crystal & symmetry & theory & formation energy [eV per atom] \\
\hline
sodium yttrium chloride (Na3YCl6) & Fddd, No. 70 & r²SCAN+rVV10 & -2.4 \\